Simulation summary

monoclinic Lu2MoO6 in C2/c / r²SCAN / magnetic moment per atom 0.00 μB per atom
hexagonal calcium hydride in P63/mmc / HSE06+D3 / magnetic moment per atom 0.00 μB per atom
CsCd13 in Fm-3c / r²SCAN / magnetic moment per atom 0.00 μB per atom
orthorhombic SrYO2I in Cmcm / HSE06 / magnetic moment per atom 0.00 μB per atom
CaMgPd2 in Fm-3m / PBEsol / magnetic moment per atom 0.00 μB per atom
orthorhombic ZrSiSe4 in Cmc21 / r2SCAN+rVV10 / magnetic moment per atom 0.00 μB per atom
Be2In2Te5 in C2 / r²SCAN / magnetic moment per atom 0.00 μB per atom
rhombohedral In4Sn in R3m / r²SCAN / magnetic moment per atom 0.00 μB per atom
monoclinic Sr2ThS3 in C2/m / PBEsol / magnetic moment per atom 0.00 μB per atom
rhombohedral HgSn(BO3)2 in R-3 / r²SCAN / magnetic moment per atom 0.00 μB per atom
orthorhombic AlSiP3 in Pnma / r²SCAN / magnetic moment per atom 0.00 μB per atom
orthorhombic Y3O4Br in Cmcm / r2SCAN+rVV10 / magnetic moment per atom 0.00 μB per atom